Simulation summary

a freestanding (100)-oriented HfO2 thin film 6 cation layers thick, cut from the ferroelectric orthorhombic Pca2_1 phase (polar axis c, 1×2 cell, bare, doped with 2 N for O and 1 O vacancy per 51 Å² cell, dopants in the outermost cation layer) was studied in r2SCAN+rVV10 (remark: this method missed its lab check; the doped film is only metastable; the doped film is only metastable with the dopants in the middle), where its seg. energy w.r.t. film centre (negative = favourable) equals -0.497 eV per N.
a freestanding (100)-oriented Hf0.5Zr0.5O2 thin film 6 cation layers thick, cut from the ferroelectric orthorhombic Pca2_1 phase (polar axis c, Hf and Zr in alternate planes, 1×2 cell, bare, doped with 2 N for O and 1 O vacancy per 51 Å² cell, dopants in the second cation layer at the face with the lower vacuum level before doping) was studied in r2SCAN on r2SCAN+rVV10 geometries (remark: the same calculation in r2SCAN+rVV10 missed its lab check; the doped film is only metastable with the dopants in the middle), where its seg. energy w.r.t. film centre (negative = favourable) equals -0.186 eV per N.
an unsupported (-111) nanosheet comprising 6 cationic layers of m-ZrO2 (P21/c) (bare, doped with 2 N for O and 1 O vacancy per 44 Å² cell, dopants in the outermost cation layer) was studied in one-shot HSE06 on r2SCAN+rVV10 orbitals and geometries (remark: the same calculation in r2SCAN+rVV10 missed its lab check), where its seg. energy w.r.t. film centre (negative = favourable) equals -0.490 eV per N.